Simulation summary

With r²SCAN+SOC, we obtain for a substitutional Mo impurity at the Ti site in tetragonal Sn$_4$TaTi (space group I4/mcm, No. 140) (1/4 substitution) a density of states within about 0.4 eV of the Fermi energy of 0.577 states/eV per atom.
Calculations on a substitutional In impurity at the Mg site in tetragonal Pd$_9$Mg$_2$Ca (space group P4/mmm, No. 123) (1/4 substitution) with r²SCAN yield a density of states within about 0.4 eV of the Fermi energy of 0.772 states/eV per atom.
With r²SCAN, we obtain for RhCo3 (space group P63/mmc) a v$_t$ (polycrystal) of 2.964 km s⁻¹ and a Debye temperature Θ$_D$ from the average sound velocity of 436.7 K.
Calculations on neutral antisite Cu on the Ti sublattice (next to 8 Al and 4 Ti) in triclinic Al$_3$Cu$_2$Ti$_5$ (space group P$\bar{1}$, No. 2) (simulation box of 30 atoms) with HSEsol yield a density of states within about 0.4 eV of the Fermi energy of 0.622 states/eV per atom.